cubic Li-Sc-Ni-Pb compound LiScNiPb (space group F-43m, cubic) by DFT-HSE06 → electron effective mass 0.65 mₑ
orthorhombic ordered Mg0.25Zn0.75S (space group Amm2, orthorhombic) by PET-OMat-S (machine-learned potential) → volume 22 Å^3/atom
trigonal Ga2In4N3As3 (space group P3m1, trigonal) by DFT-r2SCAN → density of states within about 0.4 eV of the Fermi energy 0.110 states/eV per atom
Ba2LaTaO6 (space group R-3) by DFT-r2SCAN → volume 16 Å^3/atom
monoclinic copper tin oxide (Cu2SnO2) (space group C2/c, monoclinic) by DFT-PBEsol → volume 13 Å^3/atom
orthorhombic copper germanium selenide (space group Imm2, orthorhombic) by revTPSS → density of states within about 0.4 eV of the Fermi energy 0.188 states/eV per atom
RbSnH (space group P21/m) by PBEsol+SOC → bulk modulus 14 GPa
AlB3As4 (space group R3m), at 4 GPa by DFT-PBEsol → lowest optical phonon frequency at Γ (imaginary shown as negative) 61.78 cm⁻¹
hexagonal chromium tin oxide (CrSnO2) (space group P6_3/mmc, hexagonal), +1.5% (11-20) biaxial strain by DFT-PBEsol (remark: without LO-TO splitting) → highest-frequency Γ mode without LO–TO splitting 524 cm⁻¹
monoclinic barium calcium silver sulfide (BaCaAg4S4) (space group C2/m, monoclinic) by SevenNet-l3i5 (machine-learned potential) → formation enthalpy -0.9 eV/atom
orthorhombic ordered Sn0.25Si0.75 (space group Pmn2_1, orthorhombic) by DFT-PBEsol → volume 23 Å^3/atom
tetragonal Ti-Rh-Li compound TiRh2Li (space group P4/mmm, tetragonal) by DFT-r2SCAN → formation enthalpy -0.7 eV/atom
rhombohedral Pb8Si7C (space group R3m, rhombohedral), at the lattice parameters of Sn8Si7C by DFT-r2SCAN → density of states within about 0.4 eV of the Fermi energy 0.161 states/eV per atom
cubic vanadium tin telluride (V4SnTe8) (space group F-43m, cubic) by DFT (LDA) → density of states within about 0.4 eV of the Fermi energy 0.647 states/eV per atom, spin polarization near EF -8.86 %, maximum spin magnetic moment on a single atom 1.009 μ_B
cubic V-Ta-Nb-Ir compound VTaNbIr (space group F-43m, cubic) by DFT-HSE06 (remark: without LO-TO splitting) → highest-frequency Γ mode without LO–TO splitting 240 cm⁻¹
tetragonal Zr-Pt-Al compound ZrPt6Al (space group P4/mmm, tetragonal) by rMS-RPBEl → volume 15 Å^3/atom
CdIn2SiN4 (space group I-42m), at 5 GPa by MACE-MPA-0 (machine-learned potential) → volume 13 Å^3/atom
orthorhombic AuC4N3 (space group Ima2, orthorhombic) by PET-OMat-S+D3(BJ) (machine-learned potential) (remark: without LO-TO splitting) → highest-frequency Γ mode without LO–TO splitting 2302 cm⁻¹
triclinic Tl2SiSe3 (space group P-1, triclinic), -2.4% (001) biaxial strain, out-of-plane dimension fixed by DFT-r2SCAN (remark: without LO-TO splitting) → highest-frequency Γ mode without LO–TO splitting 458 cm⁻¹
tetragonal titanium niobium selenide (TiNbSe) (space group P4/nmm, tetragonal) by HSE06+D3(BJ) → density of states within about 0.4 eV of the Fermi energy 0.456 states/eV per atom
orthorhombic HgMg4Se2Te3 (space group Imm2, orthorhombic), at the lattice parameters of Mg4MnSe2Te3 by DFT-r2SCAN → calculated minimum direct energy gap 1.675 eV
tetragonal Al-Zn compound AlZn (space group I4_1/amd, tetragonal) by DFT-r2SCAN → resistivity ρ at 300 K 4 μΩ cm
tetragonal SnHf2GeO8 (space group I-4m2, tetragonal) by GW (G0W0@HSE06) → calculated energy band gap 5.7 eV
triclinic indium aluminum gallium telluride (In2AlGaTe4) (space group P1, triclinic) by BEEF-vdW → formation enthalpy -0.4 eV/atom